Computed values

orthorhombic AgCuS (Cmcm, no. 63) by r2SCAN -> ε_∞ 9.98, lattice contribution to the static dielectric constant 2.76, refractive index 3.16, optical anisotropy Δn 0.422, optical reflectivity at photon energies below E_g 0.270, electronic polarizability α_e 9.84 Å³ per formula unit
rhombohedral Ag3Sc3ZrS8 (R-3m, no. 166) by HSE06 -> ε_∞ 6.91, refractive index 2.63, optical anisotropy Δn 0.200, optical reflectivity at photon energies below E_g 0.201, electronic polarizability α_e 48.9 Å³ per formula unit
MgCoCr4O8 (I-4m2) by r²SCAN+U and HSE06 -> ε_∞ 4.32, lattice contribution to the static dielectric constant 4.77, refractive index 2.08, optical anisotropy Δn 0.003, optical reflectivity at photon energies below E_g 0.123, electronic polarizability α_e 18.2 Å³ per formula unit
rhombohedral MnTiO3 (R3c, no. 161) by HSE06 -> ε_∞ 5.19, refractive index 2.28, optical anisotropy Δn 0.151, optical reflectivity at photon energies below E_g 0.152, electronic polarizability α_e 7.49 Å³ per formula unit [experiment: MnTiO3 (pyrophanite): refractive index = 2.48 (at 589 nm, single listed index); MnTiO3 (pyrophanite, R-3): size of the birefringence = 0.27 (at 589 nm)]
orthorhombic FeB2 (Pnma, no. 62) by HSE06 -> ε_∞ 30.1, refractive index 5.48, optical anisotropy Δn 1.678, optical reflectivity at photon energies below E_g 0.478, electronic polarizability α_e 4.59 Å³ per formula unit
orthorhombic CsLaCdTe3 (Cmcm, no. 63) by HSE06 -> ε_∞ 5.74, refractive index 2.40, optical anisotropy Δn 0.343, optical reflectivity at photon energies below E_g 0.169, electronic polarizability α_e 34.5 Å³ per formula unit
BaLa2PtO5 (P4/mbm) by HSE06 -> ε_∞ 4.82, refractive index 2.20, optical anisotropy Δn 0.059, optical reflectivity at photon energies below E_g 0.140, electronic polarizability α_e 19.0 Å³ per formula unit
triclinic CuS2O6F2 (P-1, no. 2) by r²SCAN+rVV10 and HSE06 -> ε_∞ 2.37, lattice contribution to the static dielectric constant 1.86, refractive index 1.54, optical anisotropy Δn 0.112, optical reflectivity at photon energies below E_g 0.045, electronic polarizability α_e 10.5 Å³ per formula unit